anti-CdCl2-type cesium monoxide; revPBE+D3(BJ); mean electron mass: 0.36 electron masses
niobium(IV) selenide (NbSe₂), two-dimensional crystal; PET-MAD-S 1.6 (machine-learned potential) (remark: without LO-TO splitting); top optical phonon: 277 cm⁻¹
sodium hexafluorophosphate (NaPF₆) (Fm-3m); GGA-PBEsol (remark: without LO-TO splitting); top optical phonon: 808 cm⁻¹
SnBeAs₂ (R3m); PET-MAD-S 1.6 (machine-learned potential); bulk modulus: 62 GPa